Calculated properties

[HSE06 + spin-orbit coupling] InP/Al0.5Ga0.5P0.25Sb0.75 heterostructure, pseudomorphic on InP(001): CBO (Al0.5Ga0.5P0.25Sb0.75 relative to InP) = 0.659 eV, VBO (InP relative to Al0.5Ga0.5P0.25Sb0.75) = -0.791 eV, theoretical bandgap of InP = 1.384 eV, theoretical bandgap of Al0.5Ga0.5P0.25Sb0.75 = 1.252 eV
[r²SCAN+rVV10] Zn(0001) contact to 1L WS2: unrelaxed work of separation W_sep = 0.405 J/m², interlayer distance = 3.241 Å, WF of the contact = 4.362 eV, sheet-induced vacuum level shift = 0.107 eV
[r²SCAN+rVV10] cubic CdSe(110) on top of Sr3GeO(100): separation work = 1.41 J/m², shortest nearest-neighbour distance across the interface = 2.51 Å, interface dipole (ID) = 2.91 eV
[r²SCAN+rVV10] In(101) on top of hexagonal MoS2(0001) (remark: this method failed a lab check: work of separation): separation work = 0.52 J/m²
[r²SCAN+rVV10] P42/mnm IrO2(101) on Fm-3m PbS(110) (remark: this method failed a lab check: work of separation): separation work = 1.06 J/m²
[r²SCAN+rVV10] Sr(0001) on top of Ni2Si(101): separation work = 2.29 J/m², shortest nearest-neighbour distance across the interface = 2.70 Å, ΔΦ (Sr relative to Ni2Si) = -2.19 eV
[DFT (r2SCAN)] InAlAs2(001)–TiB interface: interfacial energy per unit area (γ_int) = 1.11 J/m²
[HSE06 + spin-orbit coupling] GaAsP (P content 81.25%)/AlGaP (Al content 25%) heterostructure, pseudomorphic on GaP(110): CBO (Al0.25Ga0.75P relative to GaAs0.1875P0.8125) = -0.118 eV, VBO (GaAs0.1875P0.8125 relative to Al0.25Ga0.75P) = 0.315 eV, theoretical bandgap of GaAs0.1875P0.8125 = 2.025 eV, theoretical bandgap of Al0.25Ga0.75P = 2.222 eV